With r²SCAN, we obtain for an ordered alloy with Nb on 1 of 16 W sites in W in Im-3m (neutral W15Nb cell of symmetry Pm-3m, in tension along [100], other stresses relaxed) (remark: not checked against measurements; earlier instabilities weren't tested) an ideal tensile strength (first peak of the true stress) of 32.6 GPa and an engineering tensile strain at the peak stress of 17.5 %. With r²SCAN, we obtain for the fcc-Ir Σ5 (310)/[001] STGB (T = 0 K, tension ⊥ GB, fixed transverse cell, 44-site bicrystal, min. width 3.9 Å, GB–GB distance 14 Å, E_cut = 450 eV) (remark: not checked against measurements; usually a few % past an instability) an ideal tensile strength (the highest normal stress) of 35.2 GPa. With r²SCAN, we obtain for the substitutionally S-doped Σ9 (221)[1-10] symmetric tilt boundary in fcc Cu (80-site bicrystal (narrowest width 5.1 Å, GBs 12 Å apart) with one S per 0.39 nm² of GB, stretched normal to the GB plane at 0 K with the lateral cell vectors frozen) (remark: not checked against measurements; usually a few % past an instability) an ideal tensile strength (the highest normal stress) of 11.9 GPa. With RPBE, we obtain for an ordered alloy formed by replacing 1 out of every 8 In atoms with Al in indium phosphide in F-43m, no. 216 (electrically neutral F-43m cell of In7AlP8, tensile test along [111], fully relaxed apart from the imposed strain) (remark: not checked against measurements; earlier instabilities weren't tested) an ideal tensile strength (first peak of the true stress) of 9.78 GPa, an engineering tensile strain at the peak stress of 15 % and a change in the ideal tensile strength from the pure host's of 5.2 %. With RPBE, we obtain for ZrO2 in P42/nmc (tetragonal structure, in tension along [100], other stresses relaxed) (remark: the same calculation in r2SCAN missed its lab check; the functionals may not fail in the same way; in r2SCAN an instability sets in before the peak) an ideal tensile strength (first peak of the true stress) of 8.80 GPa. With GGA-PBEsol, we obtain for tantalum nitride in P-62m, no. 189 (ε-phase, tensile loading axis [2-1-10], lateral and shear stresses relaxed) (remark: the same calculation in r2SCAN missed its lab check) an ideal tensile strength (first peak of the true stress) of 59.6 GPa. Calculations on an ordered alloy formed by replacing 1 out of every 16 Ru atoms with Cr in ruthenium in P63/mmc, no. 194 (electrically neutral P-6m2 cell of Ru15Cr, tensile test along [0001], fully relaxed apart from the imposed strain) with RPBE (remark: not checked against measurements; earlier instabilities weren't tested; the pure host has one before its peak) yield an ideal tensile strength (first peak of the true stress) of 35.4 GPa, an engineering tensile strain at the peak stress of 11.3 % and a change in the ideal tensile strength from the pure host's of -11.2 %. Calculations on cadmium sulfide in F-43m, no. 216 ([100] tensile deformation with full transverse and shear relaxation) with GGA-PBEsol (remark: the same calculation in r2SCAN missed its lab check; in r2SCAN an instability sets in before the peak) yield an ideal tensile strength (first peak of the true stress) of 22.6 GPa. Calculations on aluminum phosphide in F-43m, no. 216 ([110] tensile deformation with full transverse and shear relaxation) with RPBE (remark: the same calculation in r2SCAN missed its lab check) yield an ideal tensile strength (first peak of the true stress) of 16.5 GPa. With r²SCAN, we obtain for tantalum trialuminide in I4/mmm, no. 139 (D0₂₂, ideal tension in [101], relaxed transverse and shear stresses) (remark: this method missed its lab check) an ideal tensile strength (first peak of the true stress) of 21.2 GPa and a ratio of the ideal strength to the Young's modulus of 0.076. Calculations on zinc telluride in F-43m, no. 216 ([100] tensile deformation with full transverse and shear relaxation) with GGA-PBEsol (remark: the same calculation in r2SCAN missed its lab check; in r2SCAN an instability sets in before the peak) yield an ideal tensile strength (first peak of the true stress) of 15.5 GPa. With r²SCAN, we obtain for pentatungsten trisilicide in I4/mcm, no. 140 (structure type W5Si3, tensile axis ∥ [100], other σij = 0) (remark: this method missed its lab check) an ideal tensile strength (first peak of the true stress) of 24.8 GPa and a ratio of the ideal strength to the Young's modulus of 0.062. With HSE06 on r2SCAN geometries, we obtain for magnesium aluminate in Fd-3m, no. 227 (spinel structure, uniaxial tension along [110], other stresses relaxed) (remark: the same calculation in r2SCAN missed its lab check; in r2SCAN an instability sets in before the peak) an ideal tensile strength (estimated at r2SCAN's peak strain) of 32.1 GPa. Calculations on an ordered alloy with O on 1 of 16 Ge sites in Ge in Fd-3m (neutral Ge15O cell of symmetry Imm2, in tension along [111], other stresses relaxed) with r²SCAN (remark: not checked against measurements; the cell distorts with no load, and only one orientation of that was followed; earlier instabilities weren't tested) yield an ideal tensile strength (first peak of the true stress) of 11.4 GPa, an engineering tensile strain at the peak stress of 17.5 % and a change in the ideal tensile strength from the pure host's of -21.6 %. Calculations on molybdenum disulfide in P63/mmc, no. 194 (2H phase, stretched in the [0001] direction, transverse and shear stresses relaxed) with rev-vdW-DF2 (remark: the same calculation in r2SCAN+rVV10 missed its lab check) yield an ideal tensile strength (first peak of the true stress) of 1.87 GPa. With RPBE, we obtain for platinum dialuminide in Fm-3m, no. 225 (fluorite structure, uniaxial tension along [221], all other stress components relaxed) (remark: the same calculation in r2SCAN missed its lab check; in r2SCAN an instability sets in before the peak) an ideal tensile strength (first peak of the true stress) of 16.6 GPa.